DFT results

With DFT-PBEsol, we obtain for Pt at the Σ19 (116) symmetric tilt grain boundary about [1-10] in bcc Mo (one solute atom per 0.61 nm²) (remark: only its sign in r2SCAN was checked against measurements) a Rice-Wang ΔW_sep per solute, most favorable free-surface site on either side of the fracture (< 0 embrittling) of -0.36 eV.